Calculated properties

Calculations on CdHgTe2 (space group P3m1, No. 156) (uniaxial strain ∥ [11-20]: -3%, transverse dimensions constant) with PBEsol+D3 yield a theoretical VBM–CBM gap of 0.33 eV.

Calculations on SrMnF4 (space group I4/mcm) (on the lattice of CaMnF4) with PBEsol+U yield a net magnetization of 0.83 μ_B/atom.

With PW91+U, we obtain for Ni3NCl3 (space group Pm-3m, No. 221) a density of states N(E) averaged over approximately E_F ± 0.2 eV of 0.646 states/eV per atom.

Calculations on δ-titanium nitride (+2% biaxial (001) strain at constant perpendicular cell length) with PET-MAD-S 1.6 (machine-learned potential) yield an E_strained − E_unstrained of 14.43 meV atom⁻¹ and an average of the two in-plane principal stresses (tension taken as positive) of 11.48 GPa.

Calculations on mercury sulfide (HgS) (space group P63mc, No. 186) (P63mc (form 1) before relaxation) with PBEsol yield a VRH shear modulus G of 15.71 GPa, a polycrystalline Young's modulus (Hill) of 43.34 GPa, a stiffness matrix element C11 of 82.77 GPa, a stiffness matrix element C12 of 53.06 GPa, a stiffness matrix element C13 of 43.86 GPa and a stiffness matrix element C33 of 92.49 GPa.

Calculations on EuZnSn (space group Immm, No. 71) with PBEsol yield a net magnetization of 2.35 μ_B/atom.

With vdW-DF-C09, we obtain for In3AsSb2 (space group Imm2, No. 44) (remark: without LO-TO splitting) a highest optical phonon frequency at Γ of 213 1/cm.

With PBE0@PBE, we obtain for Li2TaNbO6 (space group R-3, No. 148) ((0001)-plane biaxial strain: +3%) a theoretical VBM–CBM gap of 5.37 eV.

Calculations on Cu2Mn2AsBi (space group P4mm, No. 99) with PBE yield a net magnetization of 1.32 μ_B/atom.

With LDA, we obtain for WTeO6 (space group P4/mmm, No. 123) (P = 5 GPa) a density of states N(E) averaged over approximately E_F ± 0.2 eV of 0.029 states/eV per atom.

Calculations on zinc-blende SnGe with WC yield a VRH shear modulus G of 30.14 GPa, a polycrystalline Young's modulus (Hill) of 75.86 GPa, a total energy with respect to the P-3m1 structure of -96.25 meV atom⁻¹, a polycrystalline Poisson's ratio ν (Hill average) of 0.258, a theoretical Vickers hardness (H_v, empirical model) of 4.552 GPa and an isotropic aggregate V_P of 4.123 km/s.

With rev-vdW-DF2, we obtain for a freestanding sheet of BaSnSe2Te an average nearest-neighbor distance of 2.975 Å, a separation of the outermost nuclei along the surface normal of 7.764 Å, an a-axis length of 4.277 Å and an average distance from the Ba site to its 3 nearest neighbors of 3.044 Å.